Calculated properties

Q: What does HISS give for the monoclinic K2CaSn2S4 (1 0 0) surface in C2/m (19.5-Å-thick slab)?
A: The calculated Eg (direct) is 1.929 eV.

Q: What does GW (G0W0 from r2SCAN) give for the (110) surface of wolframite-type ScTaO4 in P2/c (7.3 Å film)?
A: The calculated Eg (direct) is 6.356 eV.

Task: estimate the HSE12s+SOC result for monoclinic K5AuCl4 in C2/m.
Answer: calculated Eg (direct) 3.648 eV and hole conductivity effective mass (directional harmonic mean) 1.941 m0

Task: estimate the GW (G0W0 from r2SCAN) result for the (010) surface of SrCa5O6 in C2/m (5.1 Å film).
Answer: calculated Eg (direct) 3.073 eV

Q: What does r2SCAN+D3(BJ)-ATM give for the trigonal RaAs2O6 (11-20) surface in P-31m (9.9-Å-thick slab)?
A: The calculated Eg (direct) is 3.578 eV.

Q: What does GW (G0W0 from r2SCAN) give for monoclinic barium metatitanate (BaTiO3) in P2_1/m?
A: The calculated Eg (direct) is 5.827 eV.
Experiment gives BaTiO3 (P4mm) a smallest direct gap of 3.05 eV (298 K, optical absorption).

Q: What does HSE06 give for monoclinic Ge2Si2C in Cm (remark: doubtful)?
A: The calculated Eg (direct) is 0.588 eV.

Q: What does HSE06 give for the tetragonal Sr2TiPtO6 (1 0 0) surface in I4/m (11.0-Å-thick slab)?
A: The calculated Eg (direct) is 2.169 eV.